First-principles data

1. monoclinic HfO2 (P21/c), F on O's site next to Lu on Hf's site, on the O site with 3 Hf neighbours at a mean 2.08 Å, net spin 0 μB at charge 0 and 1 μB at charge -1: DD-r²SCAN (remark: depends on the cell's size; the carrier changes its orbital on the way; from an extrapolated curve; such barriers missed their lab check, and real ones can be far lower) classical electron-capture energy barrier from the crossing of the configuration-coordinate curves, initial charge 0 0.07 eV, Marcus electron-capture barrier, q = 0 0.09 eV